- BeHgZn2Se4 (space group R3m): DFT-PBEsol calculated band gap 0.35 eV
- FeNb2S6 (space group Cm): HSE06+D3 calculated band gap 1.84 eV
- WHf2SSe5 (space group Cm): HSE06+D3(BJ) calculated band gap 0.00 eV
- Ca2PtO4 (space group Cmmm), P = 12 GPa: WC calculated band gap 1.36 eV
- HfTa2SnSe8 (space group P2/m): BEEF-vdW calculated band gap 0.00 eV
- Ti3Mg (space group Pm-3m): r2SCAN+rVV10 calculated band gap 0.00 eV
- C4H12Si (space group Pnma), P = 6 GPa: HSE06+D3 calculated band gap 8.02 eV
- B2 RhIn, (110) in-plane biaxial strain of -0.5%: GW (G0W0 from PBE) calculated band gap 0.00 eV